Calculated properties

crystal; space group; theory; result; expt.
barium tin fluoride (Ba₄SnF₁₀); I4/m; r2SCAN shifted to the HSE06 gap; "RI (long-wavelength limit) 1.59; high-frequency relative permittivity 2.53; index of refraction n for 589 nm light 1.61; birefringence in the long-wavelength limit 0.000; birefringence Δn at 589 nm 0.001; Abbe value 48"; -
C16H26O2S2; P-1; r2SCAN+rVV10 shifted to the HSE06 gap; "RI (long-wavelength limit) 1.72; high-frequency relative permittivity 2.95; index of refraction n for 589 nm light 1.75; birefringence in the long-wavelength limit 0.197; birefringence Δn at 589 nm 0.226; Abbe value 31"; -
Rb₂WClF₆; P1; r2SCAN+U shifted to the HSE06 gap; "RI (long-wavelength limit) 1.52; high-frequency relative permittivity 2.32; index of refraction n for 589 nm light 1.56; birefringence in the long-wavelength limit 0.020; birefringence Δn at 589 nm 0.028; energy at which direct absorption first reaches 1 per micrometre 2.54 eV"; -
Ba₄Ga₆O₁₂S; I-43m; r2SCAN shifted to the HSE06 gap; "RI (long-wavelength limit) 1.73; high-frequency relative permittivity 3.00; index of refraction n for 589 nm light 1.77; Abbe value 28; energy at which direct absorption first reaches 1 per micrometre 3.70 eV; computed onset–gap separation (E_onset − E_gap) 0.20 eV"; -
BaAsS₂; C2; r2SCAN+rVV10 shifted to the HSE06 gap; "RI (long-wavelength limit) 2.50; high-frequency relative permittivity 6.25; index of refraction n for 589 nm light 2.74; birefringence in the long-wavelength limit 0.258; birefringence Δn at 589 nm 0.360; energy at which direct absorption first reaches 1 per micrometre 2.60 eV"; -
lanthanum beryllium plutonium nitride (LaBePuN₃); P-1; r2SCAN shifted to the HSE06 gap; "RI (long-wavelength limit) 2.88; high-frequency relative permittivity 8.29; index of refraction n for 589 nm light 3.32; birefringence in the long-wavelength limit 0.297; birefringence Δn at 589 nm 0.695; energy at which direct absorption first reaches 1 per micrometre 1.62 eV"; -
LiN2HO6; C2/c; r2SCAN shifted to the HSE06 gap; "RI (long-wavelength limit) 1.60; high-frequency relative permittivity 2.56; index of refraction n for 589 nm light 1.62; birefringence in the long-wavelength limit 0.342; birefringence Δn at 589 nm 0.366; Abbe value 38"; -
silver lead manganese fluoride (Ag₂PbMnF₈); P2/m; r2SCAN+U shifted to the HSE06 gap; "RI (long-wavelength limit) 1.89; high-frequency relative permittivity 3.58; index of refraction n for 589 nm light 2.08; birefringence in the long-wavelength limit 0.077; birefringence Δn at 589 nm 0.135; energy at which direct absorption first reaches 1 per micrometre 2.33 eV"; -
magnesium manganese telluride (MgMnTe₄); P2₁/c; r2SCAN+rVV10 shifted to the HSE06 gap; "RI (long-wavelength limit) 3.24; high-frequency relative permittivity 10.5; index of refraction n for 589 nm light 3.91; birefringence in the long-wavelength limit 0.066; birefringence Δn at 589 nm 0.353; energy at which direct absorption first reaches 1 per micrometre 1.44 eV"; -
FeTiV4O12; C2; r2SCAN+U shifted to the HSE06 gap; "RI (long-wavelength limit) 2.25; high-frequency relative permittivity 5.05; index of refraction n for 589 nm light 2.44; birefringence in the long-wavelength limit 0.129; birefringence Δn at 589 nm 0.227; energy at which direct absorption first reaches 1 per micrometre 1.81 eV"; -
rubidium sodium copper iodide (RbNaCu₂I₄); I222; r2SCAN+rVV10 shifted to the HSE06 gap; "RI (long-wavelength limit) 1.92; high-frequency relative permittivity 3.67; index of refraction n for 589 nm light 1.98; birefringence in the long-wavelength limit 0.064; birefringence Δn at 589 nm 0.054; Abbe value 18"; -
rubidium magnesium manganese chloride (RbMgMnCl₆); C2; r2SCAN+U+rVV10 shifted to the HSE06 gap; "RI (long-wavelength limit) 1.76; high-frequency relative permittivity 3.11; index of refraction n for 589 nm light 1.76; birefringence in the long-wavelength limit 0.205; birefringence Δn at 589 nm 0.339; energy at which direct absorption first reaches 1 per micrometre 1.90 eV"; -
cobalt gallium aluminum oxide (CoGaAlO₄); P4₁22; r2SCAN+U shifted to the HSE06 gap; "RI (long-wavelength limit) 1.85; high-frequency relative permittivity 3.43; index of refraction n for 589 nm light 1.88; birefringence in the long-wavelength limit 0.000; birefringence Δn at 589 nm 0.000; Abbe value 45"; -
Ba3Ag3InTe6; Cmc21; r2SCAN+rVV10 shifted to the HSE06 gap; "RI (long-wavelength limit) 2.83; high-frequency relative permittivity 8.03; index of refraction n for 589 nm light 3.29; birefringence in the long-wavelength limit 0.049; birefringence Δn at 589 nm 0.056; energy at which direct absorption first reaches 1 per micrometre 1.59 eV"; -
SiO2; I-4; r2SCAN shifted to the HSE06 gap; "RI (long-wavelength limit) 1.43; high-frequency relative permittivity 2.04; index of refraction n for 589 nm light 1.44; birefringence in the long-wavelength limit 0.003; birefringence Δn at 589 nm 0.003; Abbe value 89"; "SiO2 (quartz, P3121): refractive index 1.55 (rounded), size of the birefringence 0.00918 (single crystal, at 550 nm); SiO2 (α-quartz, P3121): electronic permittivity 2.4"
In2CrWO8; Cmmm; r2SCAN+U shifted to the HSE06 gap; "RI (long-wavelength limit) 2.23; high-frequency relative permittivity 4.95; index of refraction n for 589 nm light 2.33; birefringence in the long-wavelength limit 0.349; birefringence Δn at 589 nm 0.459; energy at which direct absorption first reaches 1 per micrometre 3.07 eV"; -
silver platinum iodide (Ag₂PtI₆); P-31m; r2SCAN+rVV10 shifted to the HSE06 gap; "RI (long-wavelength limit) 2.67; high-frequency relative permittivity 7.11; index of refraction n for 589 nm light 2.65; birefringence in the long-wavelength limit 0.172; birefringence Δn at 589 nm 0.499; energy at which direct absorption first reaches 1 per micrometre 1.42 eV"; -
LiReO₂F₄; P-42₁m; r2SCAN+rVV10 shifted to the HSE06 gap; "RI (long-wavelength limit) 1.81; high-frequency relative permittivity 3.26; index of refraction n for 589 nm light 1.84; birefringence in the long-wavelength limit 0.021; birefringence Δn at 589 nm 0.025; Abbe value 30"; -
rubidium dysprosium yttrium sulfide (Rb₂DyYS₄); P2/m; r2SCAN+rVV10 shifted to the HSE06 gap; "RI (long-wavelength limit) 2.15; high-frequency relative permittivity 4.60; index of refraction n for 589 nm light 2.24; birefringence in the long-wavelength limit 0.082; birefringence Δn at 589 nm 0.104; Abbe value 16"; -
thallium gadolinium beryllium fluoride (TlGdBeF₆); P2₁/m; r2SCAN shifted to the HSE06 gap; "RI (long-wavelength limit) 1.61; high-frequency relative permittivity 2.60; index of refraction n for 589 nm light 1.63; birefringence in the long-wavelength limit 0.014; birefringence Δn at 589 nm 0.015; Abbe value 59"; -
Cs₂VBr₂Cl₄; I4/mmm; r2SCAN+U+rVV10 shifted to the HSE06 gap; "RI (long-wavelength limit) 1.94; high-frequency relative permittivity 3.77; index of refraction n for 589 nm light 2.10; birefringence in the long-wavelength limit 0.057; birefringence Δn at 589 nm 0.119; energy at which direct absorption first reaches 1 per micrometre 2.36 eV"; -
Li2ZnSiO4; P21/c; r2SCAN shifted to the HSE06 gap; "RI (long-wavelength limit) 1.64; high-frequency relative permittivity 2.68; index of refraction n for 589 nm light 1.65; birefringence in the long-wavelength limit 0.020; birefringence Δn at 589 nm 0.021; Abbe value 63"; -
CaBi2S4; R-3m; r2SCAN+rVV10 shifted to the HSE06 gap; "RI (long-wavelength limit) 2.98; high-frequency relative permittivity 8.86; index of refraction n for 589 nm light 3.38; birefringence in the long-wavelength limit 0.189; birefringence Δn at 589 nm 0.290; energy at which direct absorption first reaches 1 per micrometre 2.24 eV"; -
sodium cerium scandium selenide (Na₃CeSc₃Se₈); R-3m; r2SCAN+rVV10 shifted to the HSE06 gap; "RI (long-wavelength limit) 2.53; high-frequency relative permittivity 6.39; index of refraction n for 589 nm light 2.85; birefringence in the long-wavelength limit 0.279; birefringence Δn at 589 nm 0.483; energy at which direct absorption first reaches 1 per micrometre 2.36 eV"; -